DFT results

formula & symmetry & system & method & remark & result \\
\hline
reaction of adsorbed WO2Cl2 with adsorbed AlH3 to form adsorbed AlH3Cl and WO2Cl on W(110) & - & - & harmonic transition-state theory on optB88-vdW//rev-vdW-DF2 & the same calculation in rev-vdW-DF2 missed its lab check on barriers; a pose with a barely broken bond is lower & lg(k_f/s⁻¹) at 200 °C, site-normalised, unit coverages 0.6; lg(k_f/s⁻¹) at 300 °C, site-normalised, unit coverages 2.6; lg(k_f/s⁻¹) at 400 °C, site-normalised, unit coverages 4.1 \\
CH3C bound to the (001) face of β-Mo2N terminated by both molybdenum and nitrogen & - & - & rev-vdW-DF2 & - & Bader net charge Q_ads -0.94 e; adsorption-induced work function change at a coverage of one adsorbate per 1.08 nm² -0.28 eV; highest unscaled harmonic adsorbate frequency ω_max 2976 cm-1 \\
AlMe2F adsorbed on hydroxylated α-Al2O3(0001), with 15.3 bridging OH per nm² & - & molecular adsorption, coverage 0.73 nm⁻² & r2SCAN+rVV10 & not checked against measurements; counts from the monomer, though the vapour can be largely dimers & adsorption energy, negative when adsorption is favourable -2.06 eV \\
Si & - & Al–C defect pair (Al_Si–C_i), charge -1, Cs symmetry, local vibrational mode: the highest of 3 & DFT (r2SCAN) & - & mode kinetic energy fraction on the defect C 0.83; kinetic energy distribution (KED) fraction for one silicon atom 1.78 Å from the defect's carbon 0.07; kinetic energy distribution (KED) fraction for one silicon atom 1.75 Å from the defect's carbon 0.06; kinetic energy distribution (KED) fraction for one silicon atom 1.80 Å from the defect's carbon 0.03; angular deviation from ⟨111⟩ of the motion of the carbon atom in the defect 9 degrees \\
amorphous Si3N4 with 4.3 NH2 and 4.3 NH per nm² & - & reaction [C5H7O2]* + HfI4 → I* + [C5H7O2]HfI3 at a full inhibitor layer of acetylacetone (enol) (bound by Hacac + NH2* → C5H7O2* + NH3; 3.4 per nm²), 1.16 nm² cell & r2SCAN+rVV10 & one patch of a glass that a learned potential made; the slab has a lower form & partial charge of the reacting Si atom at the transition state from Bader analysis 2.98 e; partial charge of the reacting O atom at the transition state from Bader analysis -1.24 e; partial charge of the reacting Hf atom at the transition state from Bader analysis 2.29 e; partial charge of the reacting I atom at the transition state from Bader analysis -0.55 e \\
gaseous Si(CH2SiMe3)F3⁺ & - & doublet, cation of: trifluoro(trimethylsilylmethyl)silane & ωB97X-D3(BJ) & - & ZPE 3.968 eV \\
hexagonal La2O3 & P-3m1 & Y on La's site, in its lowest form at each charge & DD-r2SCAN & not checked against measurements & (0/+) charge transition level above the VBM 0.89 eV; pressure coefficient of the (+1/0) charge transition level with respect to the valence band edge -22 meV/GPa; ∂(E_CBM − ε(+1/0))/∂P 25 meV/GPa \\
P at the Σ17 (530)[001] STGB in bcc Mo & - & Γ = 1/0.87 atoms/nm² & RPBE & only its sign in r2SCAN was checked against measurements & Rice-Wang change in cleavage work per impurity atom (negative when embrittling), impurity at its minimum-energy site on either cleaved surface -1.39 eV \\